Simulation summary

r2SCAN on HSE06 geometries predicts that a Ti substitutional on Hf neighboring an Al substitutional on Zr in ordered Hf0.5Zr0.5O2 (space group Pc, no. 7) (polar orthorhombic phase, Hf and Zr in alternate (001) planes, charge -2, spin 1/2, about C1 symmetry, nucleus: O with 1 Ti at 2.03 Å, 1 Zr at 2.06 Å and 1 Hf at 2.11 Å, 2.03 Å from the atom with the most spin) (remark: in a test radical the isotropic part was over 25% off the all-electron value) has an isotropic ¹⁷O hyperfine coupling a of 2.96 MHz and an axial ¹⁷O hyperfine coupling b (A∥ = a + 2b) of -1.63 MHz.

HSE06 hybrid DFT gives Mg on Hf's site next to Zr on Hf's site in monoclinic HfO2 (space group P21/c) (charge -1, spin 1/2, about C1 symmetry, nucleus: O with 3 Hf at 2.03 to 2.16 Å, 2.82 Å from the atom with the most spin) (remark: this charge is never the stable one) an isotropic ¹⁷O hyperfine coupling a of -6.37 MHz, an axial ¹⁷O hyperfine coupling b (A∥ = a + 2b) of -6.45 MHz, a quadrupole coupling eQVzz/h of ¹⁷O of -1.04 MHz, a field-gradient asymmetry η of 0.57, a net spin on the atom (in its Voronoi cell) of 0.035 electrons and a net s spin on the atom (in its PAW sphere) of 0.001 electrons.